compound & case & theory & remark & result \\
\hline
non-crystalline Al2O3 with 7.2 surface OH groups per square nanometer & reaction [C6H6N]* + GaMe3 → Me* + [C6H6N]GaMe2 (GaMe3 = trimethylgallium) at a full inhibitor layer of aniline (bound by aniline + OH* → C6H6N* + H2O; 4.5 per nm²), less one molecule per cell,, slab cell with a surface area of 1.11 nm² & optB88-vdW//r2SCAN+rVV10 & not checked against measurements; an unconfirmed saddle; one patch of a glass that a learned potential made; the slab has a lower form & transition-state level, with the zero of energy at the separated reactants 0.25 eV; activation barrier from the adsorbed state 1.27 eV \\
non-crystalline SiO2 with 4.1 surface OH groups per square nanometer & reaction O-H* + HfCp(NMe2)3 → O-Hf(C5H5)(NMe2)2* + HNMe2 (HfCp(NMe2)3 = (cyclopentadienyl)tris(dimethylamido)hafnium) at a full inhibitor layer of pivalic acid (bound by tBuCOOH + OH* → C5H9O2* + H2O; 2.8 per nm²), slab cell with a surface area of 1.45 nm² & optB88-vdW//r2SCAN+rVV10 & not checked against measurements; a spectator ligand has slipped on or left its metal; one patch of a glass that a learned potential made; the slab has a lower form & transition-state level, with the zero of energy at the separated reactants 0.05 eV; activation barrier from the adsorbed state 1.32 eV; shift of the transition-state energy by the inhibitor, inhibited less uninhibited surface, each at its best site 1.95 eV; ΔE_rxn (separated reactants → adsorbed products) -0.12 eV; overall reaction energy, separated reactants to separated products -0.32 eV \\